formula	case	theory	remark	result
Br-covered Pd(111) (1.0 Br atoms per nm² on the terrace)	etch step *PdBr + *Br → PdBr2(g) (the Pd is an adatom, and takes Br from the terrace), lateral cell area of 1.05 nm²	r2SCAN+rVV10	r2SCAN+rVV10's magnetism here may be an artefact; the saddle may be that of another motion	Bader atomic charge of the reacting bromine atom in the transition-state structure -0.29 e
hydroxylated monoclinic HfO2(001), with 7.6 bridging OH per nm²	F atom (bonded to Si; F-Si 1.59 Å; one of 2 alike) of intact adsorbed SiF4, coverage 0.95 per nm²	r2SCAN ΔSCF on r2SCAN+rVV10 geometries	its lab check passed, but had no case like this	BE(F 1s) relative to E$_{vac}$ of the surface prior to adsorption (single-line experimental calibration) 691.26 eV
anatase TiO$_{2}$ (I41/amd) with W/(W+Ti) = 6.25% (1.8×10²¹ cm⁻³)	without spin-orbit coupling, periodic arrangement of neutral dopant atoms, undoped bulk r2SCAN cell dimensions	DFT-r2SCAN	not checked against measurements	computed undoped host band gap 2.548 eV
uncovered (111) face of iridium	surface Ir atom (bonded to 9 Ir, and to Ni of the adsorbate; level with the adsorbate-free surface's top heavy atom) beside the adsorbed product of the step Ni(CO)4 → Ni(CO)3* + CO*, at a coverage of 0.98/nm²	r2SCAN ΔSCF on r2SCAN+rVV10 geometries	its lab check passed, but had no case like this; the product may have lower forms	binding energy of the Ir 4f7/2 photoemission line (zero at the Fermi level, calibrated using one measured line) 60.37 eV; XPS chemical shift of Ir 4f7/2 from the substrate component -0.44 eV; initial-state component of the Ir 4f7/2 binding energy shift with respect to the substrate line -0.44 eV; core-hole screening contribution to the Ir 4f7/2 BE shift relative to the substrate signal 0.00 eV